With r2SCAN, we obtain for SrNiMnGe2 (space group I-4m2) (-1.5% biaxial strain in the (110) plane) a density of states within about 0.2 eV of the Fermi level of 0.424 states/eV per atom, a spin polarisation near the Fermi level of 33.00 % and a largest spin moment on one atom of 3.452 μB.